Simulation summary

compound; symmetry; case; method; remark; formation energy [eV]
cubic perovskite TiSrO3; -; neutral strontium vacancy, 35-atom supercell, referenced to the pure elements; PBEsol; -; 8.75
TaNb3C4; P-6m2; neutral Ta-on-Nb antisite (site 2 of 2), 32-atom cell, from the pure elements; PBE; -; 0.01
CoMnY; Imma; neutral cobalt vacancy, 36-atom supercell, referenced to the pure elements; MACE-MPA-0 (machine-learned potential); -; 1.87
BiSb3SeTe5; -; neutral antimony vacancy (site 2 of 3) in a sheet, 20-atom supercell, referenced to the pure elements; PET-OMAD-S (machine-learned potential); -; 1.38
Pb3GeSi3C5; P3m1; neutral lead vacancy (site 1 of 3), 36-atom supercell, referenced to the pure elements; PET-OMat-S (machine-learned potential); -; 4.18
Bi3Sb3SeTe8; P1; neutral selenium antisite on the tellurium site (site 1 of 8), 30-atom supercell, referenced to the pure elements; PET-MAD-S 1.6+D3(BJ) (machine-learned potential); -; -0.15
ordered Sc0.6In0.4N; R-3m; neutral scandium vacancy (site 1 of 2), 30-atom supercell, referenced to the pure elements; MACE-MPA-0+D3(BJ) (machine-learned potential); -; 6.77
InYN2; P4/mmm; neutral nitrogen vacancy (next to 2 In and 4 Y), 32-atom supercell, referenced to the pure elements; PET-MAD-S 1.6 (machine-learned potential); -; 2.22
NaCl-type BaS; -; neutral lithium in an interstitial position, barium-rich, 32 atoms/cell; revPBE; doubtful: it includes the strain energy of another functional's geometry; 0.72
S phase (Al2CuMg); -; neutral hydrogen in an interstitial position, 32-atom supercell, referenced to the pure elements; LDA; doubtful: it includes the strain energy of another functional's geometry; 0.11
Ir2Pd; I4/mmm; neutral Ir-on-Pd antisite, 27-atom cell, Pd-rich; PBE; -; -0.21
tetragonal ZrO2; -; neutral oxygen vacancy, zirconium-rich, 24 atoms/cell; PET-OMat-S+D3(BJ) (machine-learned potential); -; 0.79